Calculated properties

Al1 N5 Na2 O1 Si3 (P3$_1$, trigonal)
functional: r2SCAN meta-GGA
shear modulus: 107 GPa
Young's modulus: 267 GPa

MgAl$_2$O$_4$ spinel (Fd$\bar{3}$m, cubic)
functional: r2SCAN meta-GGA
shear modulus: 107 GPa
Young's modulus: 272 GPa
measured: shear modulus = 108.5 GPa (spinel, 298 K, isotropic average), Young's modulus = 280 GPa (ceramic, 298 K, extrapolated to zero porosity)

Ti$_3$NbC$_3$H (R3m, rhombohedral)
functional: r2SCAN meta-GGA
shear modulus: 159 GPa
Young's modulus: 386 GPa

L12 LuAl3 (Pm-3m)
functional: r2SCAN meta-GGA
shear modulus: 76 GPa
Young's modulus: 177 GPa

Ti5SnN (C2/m)
functional: r2SCAN meta-GGA
shear modulus: 64 GPa
Young's modulus: 167 GPa

Mn1 N4 Ti3 (R$\bar{3}$m, rhombohedral)
functional: r2SCAN meta-GGA
shear modulus: 128 GPa
Young's modulus: 327 GPa

Be2 Ni4 Zn1 (I4mm, tetragonal)
functional: DFT (PBEsol)
shear modulus: 97 GPa
Young's modulus: 249 GPa

Br1 La2 N1 (R$\bar{3}$m, rhombohedral)
functional: r2SCAN+rVV10
shear modulus: 38 GPa
Young's modulus: 97 GPa

Si1 Ti2 (I4/mcm, tetragonal)
functional: r2SCAN meta-GGA
shear modulus: 109 GPa
Young's modulus: 264 GPa

As3 Cu1 Sn2 (Cc, monoclinic)
functional: r2SCAN+rVV10
shear modulus: 33 GPa
Young's modulus: 84 GPa

BeGa2SiAs4 (I-42m)
functional: r2SCAN meta-GGA
shear modulus: 54 GPa
Young's modulus: 132 GPa

Ga1 Hf2 N1 (P6$_3$/mmc, hexagonal)
functional: r2SCAN meta-GGA
shear modulus: 112 GPa
Young's modulus: 276 GPa

B2 Cr1 V3 (Amm2, orthorhombic)
functional: r2SCAN meta-GGA
shear modulus: 168 GPa
Young's modulus: 402 GPa

In1 S1 (Fm$\bar{3}$m, cubic)
functional: r2SCAN+rVV10
shear modulus: 16 GPa
Young's modulus: 44 GPa

Ba5 Br1 Sb3 (P6$_3$/mcm, hexagonal)
functional: r2SCAN+rVV10
shear modulus: 18 GPa
Young's modulus: 46 GPa

Ga4 O12 Ti3 (C2/m, monoclinic)
functional: r2SCAN meta-GGA
shear modulus: 87 GPa
Young's modulus: 225 GPa

Al15 Nb2 Ta1 Zr2 (I4/mmm, tetragonal)
functional: r2SCAN meta-GGA
shear modulus: 103 GPa
Young's modulus: 242 GPa

Al1 Hf6 Ni1 Sb1 (P$\bar{6}$2c, hexagonal)
functional: r2SCAN meta-GGA
shear modulus: 77 GPa
Young's modulus: 193 GPa

ZnGa6GeP8 (P-42m)
functional: r2SCAN meta-GGA
shear modulus: 57 GPa
Young's modulus: 141 GPa

Ge1 Ni3 Ta2 (P6$_3$/mmc, hexagonal)
functional: r2SCAN meta-GGA
shear modulus: 120 GPa
Young's modulus: 306 GPa

Al1 Co4 Fe5 (P4/nmm, tetragonal)
functional: r2SCAN meta-GGA
shear modulus: 114 GPa
Young's modulus: 286 GPa

In1 Te1 Zr1 (P4/nmm, tetragonal)
functional: r2SCAN meta-GGA
shear modulus: 49 GPa
Young's modulus: 124 GPa

Al3 Ni1 Rh2 Y3 (P$\bar{6}$2m, hexagonal)
functional: DFT (PBEsol)
shear modulus: 29 GPa
Young's modulus: 81 GPa

Ca4 Pb3 Sn1 (P4/mmm, tetragonal)
functional: DFT (PBEsol)
shear modulus: 24 GPa
Young's modulus: 59 GPa